HSE06 hybrid DFT predicts that a Sb substitutional on Y (SbY) in yttrium aluminum nitride YAl$_{3}$N$_{4}$ (space group Cm) (alloy with an ordered atomic arrangement) (remark: a charge may not be stable) has a full width at half maximum of the emission band at 300 K for hole capture at charge +1 of 0.69 eV.